orthorhombic MgZnO2 (Pmc2_1, no. 26), Ca atom occupying a Mg lattice site (Ca(Mg)), chemically ordered alloy, elemental reservoirs (Δμi = 0 for all species) | hybrid DFT (HSE06) (remark: not checked against measurements) | formation energy with Fermi level in mid gap: 0.10 eV | most stable charge with Fermi level in mid gap: 0.00 e | formation energy with Fermi level at valence band top (charge 0): 0.10 eV
tetragonal BTO (P4mm, no. 99), Cd atom occupying a Ti lattice site (Cd(Ti)), using elemental reference phases for the atomic chemical potentials | rev-vdW-DF2 with HSE06 band edges (remark: the perfect host is probably unstable at 0 K; not checked against measurements) | formation energy with Fermi level in mid gap: 7.46 eV | most stable charge with Fermi level in mid gap: -2 e